Calculated properties

## Mg3ZnS2Se2 in Fmm2
DFT (PBEsol) results
energy of mixing from Zn2SSe and Mg2SSe in the P-4m2 structure: 9.153 meV/atom

## Zn3MgS2Se2 in Fmm2
WC results
remark: doubtful: it includes the strain energy of another functional's geometry
energy of mixing from Zn2SSe and Mg2SSe in the P-4m2 structure: 9.424 meV/atom